{"compound": "spinel cadmium gallate", "method": "r2SCAN", "net magnetic moment [μB/atom]": 0.00}
{"compound": "Na2Nb4O11", "space_group": "R3c", "method": "r2SCAN", "net magnetic moment [μB/atom]": 0.00}
{"compound": "Ta2Si2CN4", "space_group": "P-3m1", "method": "LDA", "net magnetic moment [μB/atom]": 0.00}
{"compound": "LiAuSe", "space_group": "Cmcm", "method": "r2SCAN+rVV10", "net magnetic moment [μB/atom]": 0.00}